First-principles data

compound	space group	system	method	remark	result
Mg3TiAg4	P4/mmm	-	hybrid DFT (HSE06)	-	bulk modulus 75 GPa
BiMn2O6Y	R3	-	PET-OMat-S (machine-learned potential)	-	lowest Γ-point phonon frequency excluding acoustic modes (imaginary reported as negative) 116.5 1/cm
MgAgPtZn	F-43m	-	DFT (r2SCAN)	-	crystallographic density D_x 10.48 g/cm³; mean distance to the closest neighbouring atom 2.724 Å; lattice constant a 6.290 Å; Ag-site bond length averaged over the 8 nearest neighbours 2.724 Å
AsCaCdSbSr	Cmc21	-1% uniaxial strain parallel to [100]	optB88-vdW	-	calculated direct gap E_g,dir 0.521 eV
NaFeS2	C2/m	-	hybrid DFT (HSE06)	not the ground state; doubtful: it relaxed to a cell whose proportions differ from the given one's by over 8%	Debye temperature Θ_D from the average sound velocity 339.8 K
Cs3IO	Pm-3m	-	hybrid DFT (HSE06)	-	calculated electronic band gap 1.54 eV
Au3VSe4	P-43m	+1.5% biaxial strain in the (110) plane	DFT (PBEsol)	without LO-TO splitting	highest phonon wavenumber at q = 0 (without LO–TO splitting) 285 1/cm
SSe2Zn3	P31m	-	DFT (r2SCAN)	-	lattice constant a 6.814 Å; c 6.462 Å; crystallographic density D_x 4.935 g/cm³; mean distance to the closest neighbouring atom 2.384 Å
AuClCs3I2K	Pm	-	DFT (PBEsol)	-	ΔH_f -1.35 eV atom⁻¹
AlO2Tl	P63/mmc	-	PET-OMAD-S (machine-learned potential)	without LO-TO splitting	highest phonon wavenumber at q = 0 (without LO–TO splitting) 600 1/cm
BaI6Rb2Sr	R3	-	DFT (r2SCAN)	-	average high-frequency dielectric constant 2.872; orientationally averaged refractive index in the long-wavelength limit 1.695; optical anisotropy Δn (n_e − n_o) -0.005
B2Bi5Ga2In	R3m	-	hybrid DFT (HSE06)	-	calculated electronic band gap 0.00 eV